Simulation summary

Q: What does PET-MAD-S 1.6 (machine-learned potential) give for tetragonal PdZn2 (#123)?
A: The Debye temperature from elastic constants is 296.6 K.